Simulation summary

Q: What does LAK on r2SCAN geometries give for an O atom (bonded to 2 In and 1 Zn; 3.90 Å from the defect) at an O vacancy holding one H (charge -1; as H on metal; the missing O was bonded to 2 In and 1 Ga; nearest metals Ga at 1.7 Å, In at 1.8 Å, In at 2.2 Å, Ga at 3.3 Å and Zn at 3.5 Å) in amorphous InGaZnO4 (cooled at 3 K/ps) (remark: such values missed their lab check; a learned potential made the glass; it may ionize in a larger cell; metals trap two of the electrons, and in HSE06 such forms are almost never as stable as charge +1)?
A: The ¹⁷O quadrupole coupling constant (C_Q) is 4.75 MHz.